| compound | space group | functional | remark | lattice parameter β (conventional cell) [degrees] |
|---|---|---|---|---|
| TaAgO3 | C2/m | r2SCAN meta-GGA | doubtful: two programs disagree under PBEsol | 94.07 |